Computed values

HSE06 hybrid DFT run on B₂₄Ba₄KNa₃Se₄ (C2, no. 5) finished: computed E_gap = 0.98 eV
HSE06 hybrid DFT run on As₂Ca₁₀S₇ (Cmc2₁, no. 36) finished: computed direct band gap = 1.44 eV, computed Eg^SOC = 1.43 eV
r2SCAN meta-GGA run on Cu6MgO8 (Fm-3m) finished: Wulff shape elongation = 1, degree of flatness of the equilibrium particle shape = 1, area-weighted mean surface energy from the Wulff construction = 0.79 J/m^2, formation energy at a particle size of 5 nm = -0.916 eV/atom
r2SCAN+rVV10 run on AsCu₂NaS₄ (I4̄2m, no. 121), (001) slab finished: surface energy σ = 0.49 J/m^2
HSE06 hybrid DFT run on GaN₄SbZn₂ (Pc, no. 7) finished: computed direct band gap = 2.03 eV
r2SCAN meta-GGA run on Ga₅GeO₁₄Rh₃ (R3, no. 146), (213̄4) slab (remark: may be polar) finished: surface energy σ = 1.43 J/m^2
r2SCAN meta-GGA run on Cs₄F₉NaO₃SnW (R3m, no. 160) finished: mass density = 4.86 g cm⁻³, formation energy ΔEcp relative to the most competing phases = 4 meV/atom, E_coh per atom = 4.52 eV/atom
r2SCAN meta-GGA run on As₂CdMg₂ (Pcca, no. 54), nonmagnetic calculation finished: mean atomic volume = 24.3 Å³ per atom